Computed values

ωB97X-D3(BJ) predicts that gaseous OCH2CF3⁺ (singlet, rearranged, cation of: 2,2,2-trifluoroethoxyl radical) has a distance between the closest pair of carbon and oxygen atoms of 1.239 angstrom, a distance between the closest pair of carbon and hydrogen atoms of 1.093 angstrom, a carbon–carbon distance of 2.433 angstrom and a distance between the closest pair of carbon and fluorine atoms of 1.289 angstrom.